- Sr2Pt4In3 [Cmce]: DFT-r2SCAN ρ_calc 11.10 g/cm3, energy above the lowest-energy combination of other phases 30 meV atom⁻¹, E_coh per atom 4.52 eV/atom, density of states at the Fermi level 0.38 per eV per atom
- Y6WO12 [R-3]: DFT-HSE06 formation enthalpy -3.46 eV/atom [measured: formation enthalpy = -6694 kJ/mol]
- ScGeSi [Cmcm]: r2SCAN+rVV10 bulk modulus B0 92 GPa
- Nb16V15TeO80 [Cm]: DFT-PBEsol (remark: the magnetic order is undecided) magnetic moment 0.01 μ_B/atom
- BaBS3 [P1]: DFT-r2SCAN formation enthalpy -1.28 eV/atom
- SrIr4Bi12 [Im-3]: r2SCAN+rVV10 ρ_calc 11.96 g/cm3, energy above the lowest-energy combination of other phases 6 meV atom⁻¹, E_coh per atom 3.83 eV/atom, density of states at the Fermi level 0.31 per eV per atom
- Cs5Bi4 [C2/m]: r2SCAN+rVV10 calculated band gap 0.00 eV
- TaW7 [P4/mmm], (113) face: DFT-r2SCAN surface energy γ 3.82 J m-2